Computed values

At the GGA-PBEsol level, polar orthorhombic (Pca21) HfO2 with Gd on 6.25% of the cation sites and compensating vacancies on 1.56% of the O sites (clamped to the polar phase's (111) plane at -3% biaxial strain, in its own lowest orientation, one quasi-random Hf30Gd2O63 cell) (remark: not checked against measurements; 4f levels left out) shows a calculated energy band gap (counting any defect levels) of 3.89 eV.